Computed values

ωB97X-D3(BJ) predicts that gaseous Ir(cyclo[CH2CHCHCHCHCH])(MeCp) has a dipole moment μ of 1.34 D. B2GP-PLYP-D3(BJ)//ωB97X-D3(BJ) predicts that the gas-phase dissociative electron attachment e⁻ + TMDSO → CH3SiH(O)CH3⁻ + SiHMe2 (parent molecule: 1,1,3,3-tetramethyldisiloxane) (remark: not checked against measurements) has a thermochemical threshold at 0 K of 2.75 eV.